First-principles data

Calculations on a substitutional Ge impurity complexed with a substitutional Au impurity in Si (charge +1, spin 1, about Cs symmetry, nucleus: Au with 3 Si at 2.43 Å and 1 Ge at 2.57 Å, part of the defect and with the most spin) with DD-PBE0 on HSE06 geometries (remark: the ground state is unsure) yield a net spin on the atom (in its Voronoi cell) of 0.320 electrons.
Calculations on an H atom (neighbours Ga at 1.62 Å (which has 3 O), In at 2.02 Å (4 O); nearest O at 2.61 and 2.65 Å) at interstitial H (charge -1; as H on metal; nearest metals Ga at 1.6 Å, In at 2.0 Å, In at 3.3 Å, Ga at 3.4 Å and Ga at 3.5 Å) in a-InGaO (In:Ga = 1:5) with r²SCAN (remark: such values missed their lab check, which had only other elements; a learned potential made the glass; usually not the lowest form at this charge) yield a quadrupole coupling C_Q of ²H of 0.072 MHz and a field-gradient asymmetry η of 0.29.
Calculations on stepped Mo(321) carrying a layer of N atoms (nitrogen coverage 10.8 nm⁻²) with rev-vdW-DF2 (remark: this method missed its lab check on pure metals) yield a mean adsorption energy per N atom (N taken from gaseous NH3 minus 3/2 H2, negative if exothermic) of -0.73 eV.
With optB86b-vdW on r2SCAN geometries, we obtain for dissolved K in Pd2Si in P-62m, no. 189 (chemical potentials bounded by the elemental phases or spontaneous vacancy formation, competing compounds not considered) (remark: the same calculation in r2SCAN missed its lab check; this route is in doubt) an equilibrium activation energy of diffusion by Pd vacancies, from its most stable site (Pd-rich) of 3.43 eV and an equilibrium activation energy of diffusion by Pd vacancies, from its most stable site (Si-rich) of 1.38 eV.
Calculations on Pd incorporated on the In sublattice in InN (μ_Pd = -1.53 eV and μ_In = 0 eV, referenced to the elements) with r2SCAN with HSE06 band edges (remark: an unsure finite-size correction; not checked against measurements) yield a formation energy with Fermi level at valence band top (charge +1) of 4.66 eV, a formation energy with Fermi level at valence band top (charge 0) of 5.32 eV and a formation energy with Fermi level at valence band top (charge -1) of 6.97 eV.
Calculations on a free-standing 1.13 nm thick (10-11) film of TaSi2 in P6222, no. 180 (29-layer slab, Si-terminated on both sides, outermost Si–Si interlayer spacing 0.67 Å before relaxation, transport along [11-2-3] at 300 K) with r²SCAN (remark: not checked against measurements) yield a ballistic conductance per width of 4.03 G₀/nm, a ballistic conductance per cross-sectional area of 0.276 ×10¹⁵ S/m², a ratio to the bulk's ballistic conductance per area of 0.738 and a ratio to the bulk's conductivity (at the same constant relaxation time) of 0.346.
Calculations on an O atom (bonded to 1 In, 1 Ga and 1 Zn; 2.74 Å from the defect) at an O vacancy with one H 2.2 Å away (charge -1; as H on metal; the missing O was bonded to 2 Ga and 1 Zn; the metals nearest to the vacant site are Ga at 1.6 Å, Ga at 1.6 Å, Zn at 2.1 Å, Ga at 3.2 Å and Zn at 3.4 Å) in amorphous InGaZnO4 (cooled at 3 K/ps) with LAK on r2SCAN geometries (remark: such values missed their lab check; a learned potential made the glass; metals trap two of the electrons, and in HSE06 such forms are almost never as stable as charge +1) yield a quadrupole coupling C_Q of ¹⁷O of -4.45 MHz.
With RPBE//rev-vdW-DF2, we obtain for the reaction SiH* → H* + Si* on Si-terminated Mo3Si(110) precovered with 14.8 Si per nm² (1.35 nm² cell) (remark: the layer has a lower arrangement that the search missed) an energy of the transition state less that on the clean surface, both relative to the gas of 1.06 eV.
With r2SCAN on r2SCAN+rVV10 geometries, we obtain for a C atom (in C4H13N2Si; bonded to 3 H and N; one of 4 alike) of the adsorbed product of the step Si-H* + SiH(NMe2)3 → Si-SiH(NMe2)2* + HNMe2 on Si0.5Ge0.5(100)-(2×1), with one H on each dimer atom (coverage 0.82 per nm²) (remark: one random arrangement of the alloy; the product may have lower forms) a Bader charge of C (ground state) of 0.41 e, a Bader charge of C (with the core hole, counting its charge) of -0.72 e and an adsorbate's gain of Bader electrons with the core hole (which overstates the charge transfer) of 0.42.
Calculations on C incorporated on the O sublattice in ordered Hf0.5Zr0.5O2 in Pc, no. 7 (O site, CN = 2 Hf + 2 Zr, ⟨d⟩ = 2.19 Å, M = 0 μB (q = +2) and 1 μB (q = +1), metastable geometry for q = +2) with HSE (remark: one charge is never the lowest (negative U); such energies were too low in their lab check) yield a vertical emission energy if radiative (electron capture at charge +2) of 1.49 eV and a vertical photoionization energy (electron release from charge +1) of 4.21 eV.
With TASK, we obtain for Ga-vacancy defect near the interface of a pseudomorphically strained Al0.5Ga0.5N epilayer on GaN(0001) (d = 6.2 Å from interface 1 into GaN, (0001) Ga-face of GaN abutting Al0.5Ga0.5N, NN: 4 N) (remark: one site in one model; a metastable level in HSE06; the defect moves or rebonds away from this site; the same calculation in HSE06 missed its lab check) a transition level above valence band of GaN (+3/+2) of 0.44 eV.
Calculations on an ordered monolayer of the carboxylic acid C13H10O2 (R-COOH → RCOO* + ½ H2, R = biphenyl-4-yl) on pristine Ir(111) with r2SCAN+rVV10 on rev-vdW-DF2 geometries (remark: this kind of calculation missed its lab check) yield a packing density with the lowest energy per molecule (out of 3.93, 4.49 and 5.24) of 4.49 molecules/nm².